First-principles data

We ran DFT-PBEsol on BaMgSn in #129 and found that its magnetic moment per atom is 0.00 μB per atom.
We ran HSEsol on Sn2GeS3 in #62 and found that its magnetic moment per atom is 0.00 μB per atom.
We ran r2SCAN+rVV10 on BaLaHOF2 in #99 and found that its magnetic moment per atom is 0.00 μB per atom.
When Ga2Hf5N3 in #166 is calculated with DFT-r2SCAN, the magnetic moment per atom is 0.00 μB per atom.
We ran DFT-r2SCAN on Pt4CuBe2 in #139 and found that its magnetic moment per atom is 0.00 μB per atom.
We ran r2SCAN+D4 on Ag7BiC32N24 in #8 and found that its magnetic moment per atom is 0.00 μB per atom.
We ran r2SCAN+rVV10 on Sc2SnO2 in #139 and found that its magnetic moment per atom is 0.00 μB per atom.
When Ti2CBi2 in #166 is calculated with vdW-DF-cx, the magnetic moment per atom is 0.00 μB per atom.
When BaZn3O4 in P3121 is calculated with r2SCAN+rVV10, the magnetic moment per atom is 0.00 μB per atom.
We ran DFT-r2SCAN on K2TaNbO6 in Pm and found that its magnetic moment per atom is 0.00 μB per atom.
We ran DFT-r2SCAN on HgSiS3 in Pnma and found that its magnetic moment per atom is 0.00 μB per atom.
We ran r2SCAN+rVV10 on InMo3S3 in #176 and found that its magnetic moment per atom is 0.00 μB per atom.
We ran r2SCAN+rVV10 on Cd3Se2S in Immm and found that its magnetic moment per atom is 0.00 μB per atom.
We ran DFT-r2SCAN on CrPO4 in C2/m and found that its magnetic moment per atom is 0.00 μB per atom.
We ran r2SCAN+rVV10 on Ba3TiSnS7 in #173 and found that its magnetic moment per atom is 0.00 μB per atom.
When SrLa2NiS2 in #164 is calculated with DFT-r2SCAN, the magnetic moment per atom is 0.00 μB per atom.
When TaPt5Si in P4/mmm is calculated with DFT-r2SCAN, the magnetic moment per atom is 0.00 μB per atom.
We ran DFT-r2SCAN on Na2SiS3 in #36 and found that its magnetic moment per atom is 0.00 μB per atom.
When Cu3Ga in #139 is calculated with DFT-r2SCAN, the magnetic moment per atom is 0.00 μB per atom.
We ran HSE06+D3 on LuAlTe3 in #58 and found that its magnetic moment per atom is 0.00 μB per atom.
We ran DFT-r2SCAN on fcc La in Fm-3m and found that its magnetic moment per atom is 0.00 μB per atom.
We ran DFT-HSE06 on CuHgBe2InTe5 in #1 and found that its magnetic moment per atom is 0.00 μB per atom.
We ran DFT-r2SCAN on BaHgSe2 in #62 and found that its magnetic moment per atom is 0.00 μB per atom.
When Sr5O2(AsO4)2 in P21 is calculated with DFT-HSE06, the magnetic moment per atom is 0.00 μB per atom.
When Bi12GeO20 in #197 is calculated with DFT-r2SCAN, the magnetic moment per atom is 0.00 μB per atom.
We ran vdW-DF-cx on 3R-niobium(IV) selenide and found that its magnetic moment per atom is 0.00 μB per atom.
When Li10Lu10O19 in Imm2 is calculated with DFT-r2SCAN, the magnetic moment per atom is 0.00 μB per atom.
When Tl2W3O12 in #60 is calculated with r2SCAN+U, the magnetic moment per atom is 0.00 μB per atom.
When HfTi3Sn8O16 in #21 is calculated with DFT-r2SCAN, the magnetic moment per atom is 0.00 μB per atom.
We ran DFT-r2SCAN on Y3Pd2 in #148 and found that its magnetic moment per atom is 0.00 μB per atom.
We ran DFT-r2SCAN on ZrNi4Cd in F-43m and found that its magnetic moment per atom is 0.00 μB per atom.
When TlIn3P4 in #215 is calculated with DFT-r2SCAN, the magnetic moment per atom is 0.00 μB per atom.